Simulation summary

* clean Si0.5Ge0.5(100) with the p(2×2) buckled-dimer reconstruction, recoil ejection of Ge from the surface, one trajectory with 8.459 eV imparted along the outward normal to Ge lying 0.05 Å below the uppermost atom and held to the surface by 3 Ge-Si bonds, 1.22 nm² surface cell at 0 K: r2SCAN molecular dynamics restoring force on Ge at 10.69 fs 2.44 eV/Å, restoring force on Ge at 23.09 fs 3.39 eV/Å, restoring force on Ge at 37.33 fs 3.17 eV/Å, restoring force on Ge at 51.22 fs 2.12 eV/Å, restoring force on Ge at 70.45 fs 1.36 eV/Å, restoring force on Ge at 92.23 fs 1.06 eV/Å